ordered Sn0.5Si0.5O2 in P2, monoclinic by PBE+D3(BJ) (remark: doubtful: it includes the strain energy of another functional's geometry) → formation enthalpy -2.10 eV atom⁻¹
In2NAs in P3m1 by DFT-LDA → formation enthalpy 0.04 eV atom⁻¹